With HSE, we obtain for SrCaCo₄Ga₄ in F222 ((1+1) SL) a mean electron mass of 0.31 m_e.
With HSE, we obtain for CoPdPt6Ge4 in Pm a density of states within about 0.4 eV of the Fermi level of 0.216 states/eV per atom.
With TM, we obtain for Ti2Co4CuRh in P4/mmm (1 + 1 superlattice) (remark: doubtful: it includes the strain energy of another functional's geometry) an energy of formation of -0.28 eV/atom.
Calculations on a 2D form of TaNbCSe₂ (2L, parallel orientation, Se eclipsing Se) with rev-vdW-DF2 (remark: doubtful) yield a density of states within about 0.2 eV of the Fermi level of 0.230 states/eV per atom.
With GGA-PBEsol, we obtain for SrLiP in P-6m2 a shear modulus (Hill average) of 31.74 GPa, a Young's modulus (Hill average) of 77.28 GPa, an elastic constant C11 of 104.5 GPa, an elastic constant C12 of 27.28 GPa, an elastic constant C13 of 11.65 GPa and an elastic constant C33 of 101.1 GPa.
Calculations on Zr₈NiPtGa₂ in P422 with GGA-PBEsol yield a volume of 19.3 Å³/atom.
Calculations on Hf₂Ti₂In₂AlGa in Pmm2 ((1+1) SL) with MVS yield a density of states within about 0.4 eV of the Fermi level of 0.670 states/eV per atom.
With GGA-PBEsol, we obtain for CsRbCd₂SbBi in Pma2 ((2+2) SL) an energy of formation of -0.36 eV/atom.
With vdW-DF-cx, we obtain for BaSr2TeSeS in P1 (1 + 1 superlattice) a hole mass (harmonic mean over directions) of 0.480 m_e.
With r²SCAN, we obtain for BaCu3Si in P4/nmm a volume of 19.0 Å³/atom.
With r²SCAN, we obtain for Hf₃Zr₃MnInBi in P-6 ((1+1) SL) a density of states within about 0.4 eV of the Fermi level of 0.906 states/eV per atom.
Calculations on ErPS₄ in I4₁/amd with GGA-PBEsol yield a net moment of 0.50 μB/atom.
With HSE, we obtain for YScN₂ in P4/mmm ((1+1) SL) a hole mass (harmonic mean over directions) of 0.354 m_e.
Measurements on SnO2 (P42/mnm) find a band gap of 3.54 eV (rutile, 298 K, direct). Calculations on cassiterite (SnO₂) with HSE yield a computed band gap of 2.84 eV.
With MEAM (force field), we obtain for Mn2FeCo in C2/m (2 + 2 superlattice) a volume of 11.9 Å³/atom.
Calculations on CuRuAl2 in P4/mmm (1 + 1 superlattice) with HSE yield a computed band gap of 0.00 eV.